DFT results

r2SCAN meta-GGA gives Hf2NTi(103) (space group Immm) a work function of 3.7 eV.
r2SCAN meta-GGA gives Co4LaRu(201) (space group Cmmm) a work function of 3.6 eV.
r2SCAN meta-GGA predicts that GeSiTi(131) (space group Cmcm) has a work function of 4.5 eV.
r2SCAN meta-GGA predicts that Co4Mn4Ni(10-11) (space group P-3m1) has a work function of 3.9 eV.
r2SCAN meta-GGA predicts that C3TiZr2(10-12) (space group P-3m1) has a work function of 4.2 eV.
GGA-PBEsol predicts that AlCr2Ru3(10-11) (space group P-3m1) has a work function of 4.3 eV.
GGA-PBEsol gives CoMoN2(10-14) (space group P63/mmc) (spin polarisation off) a work function of 4.5 eV.
r2SCAN meta-GGA predicts that the (20-21) surface of TiCrGe (space group P-62m) has a work function of 4.2 eV.
r2SCAN meta-GGA gives N12NaNi2SrTi8(71-1) (space group C2/m) a work function of 3.1 eV.
r2SCAN meta-GGA predicts that the (21-30) surface of NbWFe4 (space group P63mc) has a work function of 4.1 eV.
r2SCAN meta-GGA predicts that the (10-12) surface of Pt3AlO2 (space group P-3m1) has a work function of 5.3 eV.
r2SCAN meta-GGA predicts that the (111) surface of Mo4NH2 (space group Pbam) has a work function of 4.3 eV.
r2SCAN meta-GGA predicts that the (100) surface of TaMnAl (space group Cmcm) has a work function of 4.1 eV.
r2SCAN meta-GGA gives N2SeTi2(0001) (space group P63/mmc) a work function of 5.9 eV.
r2SCAN meta-GGA predicts that Fe2GeMn(111) (space group P4/mmm) has a work function of 4.5 eV.
GGA-PBEsol gives the (331) surface of Rh2Si (space group Fm-3m) a work function of 4.9 eV.